Within hybrid DFT (HSE06), the Hf_Al–Ti_Al pair in aluminum nitride (charge -1, spin 3/2, about C1 symmetry, nucleus: Ti with 4 N at 2.07 to 2.18 Å, part of the defect and with the most spin) (remark: transition-metal guests' couplings missed their lab check; the ground state is unsure; the orbital term is left out, and may be large) is found to have an axial ⁴⁷Ti hyperfine coupling b (A∥ = a + 2b) of -3.76 MHz.

The point defect Ti_B in c-boron nitride (charge 0, spin 1/2, about D2d symmetry, nucleus: Ti with 4 N at 1.85 Å, part of the defect and with the most spin) was studied in hybrid DFT (HSE06) (remark: transition-metal guests' couplings missed their lab check; the orbital term is left out, and may be large), where its axial ⁴⁷Ti hyperfine coupling b (A∥ = a + 2b) equals 15.8 MHz.

The Lu_Hf–Ti_Hf pair in monoclinic hafnium oxide (charge +1, spin 1, about C1 symmetry, nucleus: Ti with 7 O at 1.82 to 2.22 Å, part of the defect, 2.08 Å from the atom with the most spin) was studied in hybrid DFT (HSE06) (remark: transition-metal guests' couplings missed their lab check; the orbital term is left out, and may be large), where its axial ⁴⁷Ti hyperfine coupling b (A∥ = a + 2b) equals -0.13 MHz.

Within DD-PBE0 on HSE06 geometries, the Cl_C–Ti_Si pair in 4H-silicon carbide [P6₃mc] (4H polytype, charge 0, spin 1/2, on the quasi-cubic site of C and the quasi-cubic site of Si, about Cs symmetry, nucleus: Ti with 4 C at 1.96 to 2.39 Å, 1 Cl at 2.41 Å and 1 Si at 2.64 Å, part of the defect and with the most spin) (remark: transition-metal guests' couplings missed their lab check; the ground state is unsure; the orbital term is left out, and may be large) is found to have an axial ⁴⁷Ti hyperfine coupling b (A∥ = a + 2b) of 11.4 MHz.